{"formula": "ordered SrAu5Al0.5Ga0.5", "sg": "P-4m2", "xc": "MVS", "remark": "doubtful", "refractive index n (λ = 589 nm)": 1.904, "optical extinction coefficient at a wavelength of 589 nm": 4.046}
{"formula": "V7Si", "sg": "I4/mmm", "xc": "PBEsol", "refractive index n (λ = 589 nm)": 3.605, "refractive index n (λ = 193 nm)": 1.094}
{"formula": "TiRuFeGe", "sg": "F-43m", "xc": "PBEsol", "remark": "doubtful: two programs disagree under PBEsol", "refractive index n (λ = 589 nm)": 5.232, "optical extinction coefficient at a wavelength of 193 nm": 2.094}
{"formula": "CoPdAs", "sg": "F-43m", "xc": "r2SCAN", "remark": "doubtful: two programs disagree under PBEsol", "refractive index n (λ = 589 nm)": 2.486, "refractive index n (λ = 193 nm)": 1.716}
{"formula": "Hf2Co2Zn", "sg": "Immm", "xc": "r2SCAN", "remark": "doubtful: two programs disagree under PBEsol", "refractive index n (λ = 589 nm)": 3.492, "optical extinction coefficient at a wavelength of 589 nm": 3.504, "optical extinction coefficient at a wavelength of 193 nm": 2.200}
{"formula": "CuAuAgIn", "sg": "Pmm2", "xc": "SOGGA11", "remark": "doubtful", "refractive index n (λ = 589 nm)": 1.721}
{"formula": "ordered HfSSe0.5Te0.5", "sg": "P21/m", "xc": "PBEsol", "refractive index n (λ = 589 nm)": 2.943, "refractive index n (λ = 193 nm)": 2.087, "optical extinction coefficient at a wavelength of 193 nm": 2.053}
{"formula": "K2FeFCl4", "sg": "P4/mmm", "xc": "PBEsol", "remark": "not the ground state; doubtful: two programs disagree under PBEsol", "refractive index n (λ = 589 nm)": 1.792, "optical extinction coefficient at a wavelength of 589 nm": 0.595}
{"formula": "CuGeNS", "sg": "R3m", "xc": "r2SCAN", "remark": "doubtful: two programs disagree under PBEsol", "refractive index n (λ = 589 nm)": 3.376, "optical extinction coefficient at a wavelength of 193 nm": 1.564}
{"formula": "InBiSb2S3Te3", "sg": "Cm", "case": "Cm order with 100% unlike pairs", "xc": "HSE06+D3(BJ)", "remark": "doubtful", "refractive index n (λ = 589 nm)": 4.819}
{"formula": "Ca3In3Sn2VO14", "sg": "P321", "xc": "r2SCAN", "remark": "doubtful: two programs disagree under PBEsol", "refractive index n (λ = 589 nm)": 2.479}
{"formula": "ordered Ba1.5Sr0.5NiAsO6", "sg": "P-4m2", "xc": "PBEsol", "refractive index n (λ = 589 nm)": 1.227, "optical extinction coefficient at a wavelength of 589 nm": 1.967, "refractive index n (λ = 193 nm)": 2.240, "optical extinction coefficient at a wavelength of 193 nm": 0.263}